Crystal, Symmetry, Functional, Result
CsRh5Te8, C2/m, r2SCAN+rVV10, Te 5p orbital occupancy per atom 4.2; band center ε_5p − E_F of occupied Te states -3.61 eV
ScNiSi2, Immm, DFT (r2SCAN), Sc 3d orbital occupancy per atom 2.0; band center ε_3d − E_F of occupied Sc states -2.52 eV; Ni 3d orbital occupancy per atom 8.9; band center ε_3d − E_F of occupied Ni states -3.02 eV; Si 3p orbital occupancy per atom 3.0; band center ε_3p − E_F of occupied Si states -4.00 eV
Ba3Gd4O9, R3, DFT (r2SCAN), "Ba 5p orbital occupancy per atom 5.9; barium 5p band centre (filled states only, valence band top at zero) -11.09 eV; Gd 5d orbital occupancy per atom 1.3; gadolinium 5d band centre (filled states only, valence band top at zero) -1.95 eV; Gd 4f orbital occupancy per atom 7.1; gadolinium 4f band centre (filled states only, valence band top at zero) -1.92 eV"
Au5ZnGa, Cmcm, DFT (r2SCAN), Au 5d orbital occupancy per atom 9.7; band center ε_5d − E_F of occupied Au states -4.71 eV; Zn 3d orbital occupancy per atom 10; band center ε_3d − E_F of occupied Zn states -7.73 eV; Ga 4s orbital occupancy per atom 1.4; band center ε_4s − E_F of occupied Ga states -6.73 eV